First-principles data

At the r²SCAN-D4//ωB97X-D3(BJ) level, the gas-phase dissociative ionization e⁻ + ZrMeCl3 → ZrCl3⁺ + CH3 + 2 e⁻ (remark: not checked against measurements) shows a thermochemical threshold energy at 0 K of 10.62 eV.
At the r²SCAN level, a Zn atom (bonded to 3 O; to 4 O without the defect; 2.56 Å from the defect) at an O vacancy (charge +2; the missing O was bonded to 3 In and 1 Zn; nearest metals In at 2.3 Å, In at 2.3 Å, Zn at 2.6 Å, In at 2.6 Å and In at 3.7 Å) in amorphous In-Ga-Zn-O (In:Ga:Zn = 5:1:3) (remark: such values missed their lab check; a learned potential made the glass) shows a quadrupole coupling C_Q of ⁶⁷Zn of 40.9 MHz and a field-gradient asymmetry η of 0.77.
According to r²SCAN, wurtzite Al0.75Sc0.25N with 2.08% Mg and 2.08% Si on the cation sublattice (stress-free, one quasi-random Al34Sc12SiMgN48 cell) (remark: the same calculation in r2SCAN+rVV10 missed its lab check) has an electromechanical coupling kt² of 14.1 %.
At the r²SCAN level, Hf(i) in baddeleyite-type HfO2 (net spin 1 μB at charge +3 and 0 μB at charge +2) (remark: such values missed their lab check) shows a relaxation energy (charge +3, from the geometry of charge +2) of 0.79 eV, a Huang Rhys factor (charge +3, from the geometry of charge +2) of 26, an effective phonon energy (charge +3, along the +3/+2 configuration coordinate) of 23 meV, a relaxation energy (charge +2, from the geometry of charge +3) of 0.70 eV, a Huang Rhys factor (charge +2, from the geometry of charge +3) of 23 and an effective phonon energy (charge +2, along the +3/+2 configuration coordinate) of 21 meV.
At the ωB97M-V//ωB97X-D3(BJ) level, the gas-phase dissociative ionization e⁻ + MnS → Mn⁺ + S + 2 e⁻ (remark: not checked against measurements) shows a thermochemical threshold energy at 0 K of 10.28 eV.
At the transition-state theory on r²SCAN+rVV10 level, the reaction Si-O + HF → Si-F + H-O of one molecule with one Si-O bond in amorphous Zn2SiO4 (at one 1.6 Å bond picked for a low transition state, with the attacked Si bonded to 4 O, and the leaving O to 1 Si and 1 Zn at an angle of 109° to the bond) (remark: not checked against measurements; a learned potential made the glass; other bonds change too; the molecule is no longer intact at the start; rough, as the saddle's unstable mode wasn't resolved; a higher saddle may lie on the way; no tunnelling or back reaction) shows a log10 of the prefactor in s⁻¹ (including the zero-point term, 25 °C) of 12.5, a log10 of the prefactor in s⁻¹ (including the zero-point term, 400 °C) of 12.8 and a log10 of the prefactor in s⁻¹ (including the zero-point term, 900 °C) of 13.0.
According to HISS, a Ga vacancy near the interface of Al2O3 on GaN(0001) (1.6 Å into the GaN from interface 2, the N face, (000-1), of GaN against Al2O3, at a site bonded to 4 N, Fermi level at the VBM of GaN, against α-Ga) (remark: one site in one model; not converged with the cell's size; a hybrid's energy for a metal is a doubtful reference; not checked against measurements) has a formation energy (charge -3) of 14.83 eV.
At the r²SCAN+rVV10 level, a surface Ni atom (bonded to H, 6 Al and 4 Ni, and to Si of the adsorbate; 0.1 Å above the adsorbate-free surface's top heavy atom; one of 2 alike) beside intact adsorbed SiH2Cl2 on clean NiAl(110) surface (coverage 1.08 per nm²) (remark: partly dissociated, with a bond stretched by over 18%) shows a bond length Ni-H of 1.53 Å, a shortest bond length Ni-Al of 2.51 Å, a longest bond length Ni-Al of 2.57 Å, a shortest bond length Ni-Ni of 2.79 Å, a longest bond length Ni-Ni of 2.96 Å and a bond length Ni-Si (to the adsorbate) of 2.25 Å.
At the r²SCAN level, an additional C atom in a-TiSi (in one cell, at the most stable site, with nearby atoms Si 1.84, Ti 2.04, Ti 2.09, Ti 2.19, Ti 2.20, Ti 2.32 Å away) (remark: a learned potential made the glass) shows a Bader charge of C of -2.25 e, a rough partial volume of C of 4.7 Å³ and a largest displacement of a host atom (one of Si) of 0.75 Å.
At the HSE level, Mo(Zr) in rhombohedral ordered PbZr0.5Ti0.5O3 in R3m (remark: less sure for a partly filled d or f shell; the host's gap is unsure) shows a transition level above valence band (+2/+1) of 2.28 eV and a transition level below conduction band (+2/+1) of 1.65 eV.
According to LAK on r²SCAN geometries, an O atom (bonded to 1 In, 1 Ga and 2 Zn at 1.85 to 2.55 Å) in amorphous InGaZnO4 with a low mass density of 5.53 g cm⁻³ (defect-free, quenched sample 1) (remark: such values missed their lab check; a learned potential made the glass; the sign means little, as η is near 1) has a quadrupole coupling C_Q of ¹⁷O of 1.68 MHz.
According to rev-vdW-DF2, the reaction chain-C6* → CCCCC* + C* on Al/Ir-terminated IrAl(110) (chain-C6: a chain of bare carbon atoms) has a C-C distance in the transition state (breaking bond) of 2.16 Å, a magnitude of the transition state's imaginary frequency (rigid slab) of 329 cm-1, a net Bader charge on the adsorbate in the transition state of -2.50 e and a zero-point correction to the forward barrier of -0.06 eV.
According to ωB97X-D3(BJ), SiCl(CH3)3 + SiH4 → CH3Si(CH3)2SiH3 + HCl (silylation, gas phase) has a reaction entropy at 298 K and 1 bar of 11.0 J/(mol K) and a zero-point contribution to the reaction enthalpy of -3.5 kJ/mol.
According to rev-vdW-DF2//r²SCAN+rVV10, the reaction HfCp(OMe)3 → C8H13HfO3* + H* (by C-H scission; HfCp(OMe)3 = (cyclopentadienyl)trimethoxohafnium) on bare Co(0001) surface (0.84 nm² cell) (remark: not checked against measurements) has a reaction energy (from the separated reactants to the adsorbed products, with the surface annealed) of -1.67 eV.
According to transition-state theory on HSE06-D3(BJ)//r²SCAN+rVV10, (cyclopentadienyl)tris(dimethylamido)hafnium adsorbed on a full inhibitor layer of benzotriazole (bound by benzotriazole + OH* → C6H4N3* + H2O; 2.1 per nm²) on amorphous SiO2 with 4.1×10¹⁴ OH/cm² (1.45 nm² cell, gas at 10 Pa) (remark: not checked against measurements; one patch of a glass that a learned potential made; the slab has a lower form; with estimated vibrations) has a log10 of the equilibrium fractional coverage by the intact molecule, ignoring reactions (250 °C) of -5.7.
At the rev-vdW-DF2 on r²SCAN+rVV10 geometries level, the reaction Si-C + H2O → Si-OH + H-C of one molecule with one Si-C bond in hydrogenated amorphous silicon-carbon alloy (a-SiC:H) with 42 at.% H (model composition Si40C44H60) (at one 1.9 Å bond picked as typical, with the attacked Si bonded to 4 C, and the leaving C to 2 H and 2 Si at angles of 106°, 108° and 109° to the bond) (remark: barely checked against measurements; the glass is a bond-switching model; probably about 0.2 eV too low, to judge by coupled cluster on molecules) shows a transition-state energy (relative to the free gas and the empty glass) of 2.74 eV and an activation barrier (from the molecule's lowest state beside the bond) of 2.90 eV.
At the r²SCAN+rVV10 level, AlN in the layered hexagonal phase, with the layers constrained to be flat (clamped to the wurtzite phase's (0001) plane at -1% biaxial strain) (remark: not checked against measurements) shows a lattice constant a of 3.073 Å and a lattice constant c of 4.443 Å.
According to r²SCAN-D4//PBE0-D3(BJ), the gas-phase reaction Si(NHMe)(OMe)3 → Si(OMe)3 + NHMe (remark: not checked against measurements) has a bond dissociation enthalpy at 298 K of 417.3 kJ/mol.
According to a collision-limit estimate on r²SCAN-D4//PBE0-D3(BJ), the gas-phase reaction VCl3Br → VCl3 + Br (remark: not checked against measurements) has a log10 of an upper bound on the high-pressure rate constant in s⁻¹ (200 °C) of -13.6, a log10 of an upper bound on the high-pressure rate constant in s⁻¹ (300 °C) of -8.4 and a log10 of an upper bound on the high-pressure rate constant in s⁻¹ (400 °C) of -4.7.
At the HSE06 on r²SCAN geometries level, the perfect dislocation with an angle of 60° between Burgers vector and line direction in cubic BN in F-43m (Burgers vector 1/2⟨110⟩, line along ⟨110⟩, glide plane (111), lowest core structure found, dipole array with cores 12 Å apart) (remark: not checked against measurements) shows a line energy (core and elastic parts, mean of the B and N cores) of 3.661 eV/Å.
According to PBE0-D3(BJ) on r²SCAN+rVV10 geometries, one H2O molecule in amorphous SiOₓ with x = 1.5 (modelled as Si44O66) (at one cell's lowest site, centred 2.69 Å from the nearest atom of the undisturbed glass, closest contact H to O 1.88 Å) (remark: not checked against measurements; the glass is a bond-switching model) has a solution energy (from the free gas, negative if bound) of -0.59 eV.
At the r²SCAN level, Si on Ir's site at the intrinsic stacking fault on (111) in Ir in Fm-3m (remark: not checked against measurements) shows a segregation energy (on the site nearest the fault plane, negative if bound) of -0.261 eV.
According to r²SCAN, the [1-10](334) symmetrical tilt boundary in β-tin (remark: r2SCAN puts another bulk phase lower; a lower structure may exist; the boundary is a wide layer) has a shortest Sn-Sn distance of 2.91 Å.
At the r²SCAN level, a Ga atom (bonded to 4 O; 3.80 Å from the defect) at an O vacancy holding one H (charge +1; as H on metal; the missing O was bonded to 2 In, 1 Ga and 1 Zn; nearest metals Ga at 1.9 Å, Zn at 2.5 Å, In at 2.7 Å, In at 3.1 Å and In at 3.6 Å) in amorphous In-Ga-Zn-O (In:Ga:Zn = 3:2:1) (remark: such values missed their lab check; a learned potential made the glass) shows a quadrupole coupling C_Q of ⁷¹Ga of -14.5 MHz and a field-gradient asymmetry η of 0.47.
According to PBEsol ΔSCF on r²SCAN+rVV10 geometries, a surface Ga atom (bonded to 3 N, and to Cl of the adsorbate; level with the adsorbate-free surface's top heavy atom) beside reacted SiH2Cl2 (split into ClH2Si (on Ga and N) and Cl (on Ga)) on clean GaN(10-10) surface (coverage 1.01 per nm²) (remark: its lab check passed, but had no case like this; other products may be lower) has a core-level Ga 2p3/2 binding-energy shift (relative to the substrate's own line) of 0.86 eV.
At the r²SCAN level, a Zn atom (bonded to 4 O; 3.19 Å from the defect) at interstitial H (charge -1; as a hydroxyl; nearest metals Ga at 2.4 Å, Zn at 2.5 Å, Zn at 2.6 Å, Ga at 2.8 Å and Ga at 3.0 Å) in amorphous In-Ga-Zn-O (In:Ga:Zn = 1:1:4) (remark: not checked against measurements; a learned potential made the glass; it may ionize in a larger cell; metals trap two of the electrons, and in HSE06 such forms are almost never as stable as charge +1; without the cell's charged background, about 0.2 eV higher per unit of positive charge; with the core hole its sign may differ) shows an initial-state Zn 1s binding-energy shift (relative to its element's mean in the defect-free film) of -0.18 eV and an initial-state Zn 1s binding-energy shift (relative to the same atom without the defect) of -0.05 eV.
According to ωB97X-D3(BJ), the gas-phase RhCl(CO) + SiH2Cl2 → Rh(SiH2Cl)Cl2(CO) oxidative addition transition state (triplet path) has a magnitude of the imaginary frequency of 154 cm-1, a total Hirshfeld charge on the first reactant's atoms of 0.16 e and a net spin population on the first reactant's atoms of 1.83.
At the PBE0-D3(BJ)//ωB97X-D3(BJ) level, the gas-phase ion-pair formation e⁻ + SnMe3(CF3) → SnMe3⁺ + CF3⁻ + e⁻ (remark: not checked against measurements) shows a thermochemical threshold energy at 0 K of 7.68 eV.
At the HSE level, V(Zn)–H(i) in ZnO (charge 0, spin 1/2, about C1 symmetry, nucleus: O with 3 Zn at 2.00 to 2.01 Å, with the most spin) shows an isotropic ¹⁷O hyperfine coupling a of -53.1 MHz, an axial ¹⁷O hyperfine coupling b (A∥ = a + 2b) of -123 MHz, a quadrupole coupling eQVzz/h of ¹⁷O of -13.0 MHz, a field-gradient asymmetry η of 0.01, a net spin on the atom (in its Voronoi cell) of 0.837 electrons and a net s spin on the atom (in its PAW sphere) of 0.013 electrons.
According to LAK on r²SCAN geometries, an O atom (bonded to 4 In at 2.08 to 2.23 Å) in amorphous In-Ga-Zn-O (In:Ga:Zn = 10:1:1) (defect-free, quenched sample 2) (remark: such values missed their lab check; a learned potential made the glass) has a quadrupole coupling C_Q of ¹⁷O of 2.53 MHz.
According to ωB97M-V//PBE0-D3(BJ), the gas-phase reaction HCN → CN + H (remark: unsure, as CCSD(T) disagrees) has a reaction enthalpy at 298 K of 552.4 kJ/mol.
At the ωB97M-V//PBE0-D3(BJ) level, the gas-phase reaction Ru(EtCp)Me(CO)2 + NH3 → Ru(EtCp)(NH2)(CO)2 + CH4 (remark: not checked against measurements) shows a reaction enthalpy at 298 K of 15.2 kJ/mol, a Gibbs energy of reaction at 298 K and 1 bar of 16 kJ/mol, a Gibbs energy of reaction at 500 K and 1 bar of 17 kJ/mol and a Gibbs energy of reaction at 700 K and 1 bar of 19 kJ/mol.